According to HSE06, RbNa3SnO3 in P21 has a theoretical smallest valence-to-conduction band separation at the same k-point of 3.03 eV.
At the PBE0 level, NbBe₂H₉ in No. 1 shows a net magnetic moment μ of 0.00 μB per atom.
According to r2SCAN, thallium(III) bromide (TlBr₃) in No. 214 has a heat of formation of -0.58 eV/atom. As measured, TlBr3 (phase not stated) has a formation enthalpy of -59 kcal/mol (298 K).
At the PBE level, ZrSnS3 in Pnma shows a net magnetic moment μ of 0.00 μB per atom.